Ru diffusion along the coincidence-site-lattice interface between Rh(111) and Al-terminated α-Al$_{2}$O$_{3}$(0001), 3:1 lattice match, 30° rotation, strains of -2.2% and -2.2% in Al$_{2}$O$_{3}$; RPBE (remark: the same calculation in r2SCAN missed its lab check; an idealized interface; not relaxed in its magnetic state; the cell's two interfaces act on each other across the thin layer); ΔE(Ru_Rh–V_Rh) vs. the lowest-energy Ru configuration there: 0.89 eV
grain-boundary diffusion of Ru along the Σ11 (113)[1$\bar{1}$0] symmetric tilt boundary of fcc Rh; RPBE (remark: the same calculation in r2SCAN missed its lab check; not relaxed in its magnetic state); ΔE(Ru_Rh–V_Rh) vs. the lowest-energy Ru configuration there: 1.41 eV